HSE06 ΔSCF run on (0001) GaN capped with Al2O3, O atom (bonded to 3 Al at 1.73 to 1.84 Å; 1.4 Å from the defect's centre; 3.6 Å into the amorphous Al2O3 from the interface at the Ga face (0001) of GaN) at an O vacancy (charge +2; 2.7 Å into the amorphous Al2O3 from the interface at the Ga face (0001) of GaN) in a stack (remark: atoms' shifts narrowly missed their lab check; one small model of the interface; the glass has partly ordered; includes a wider rearrangement of the stack; atoms move off their sites) finished: ΔBE(O 1s) vs. the interior mean of defect-free amorphous Al2O3 = 0.81 eV
HSE06 on r2SCAN geometries run on amorphous 1:3:2 indium-gallium-zinc oxide, O atom (bonded to 2 In and 1 Ga; 2.66 Å from the defect) at an O vacancy holding two H (charge 0; as two H on metals; the missing O was bonded to 2 In, 1 Ga and 1 Zn; nearest metals In at 1.6 Å, Ga at 1.8 Å, Zn at 2.7 Å, In at 3.3 Å and Ga at 3.8 Å) (remark: such values missed their lab check; a learned potential made the glass; the structure isn't a minimum in HSE06; includes a lasting rearrangement of the glass) finished: C_Q(¹⁷O) = 5.28 MHz